First-principles data

* Ti4Pb2O9F2(1 0 -1) slab [C2/m, monoclinic], top layer Pb, then O, from the bulk band edges: HSE IP 6.5 eV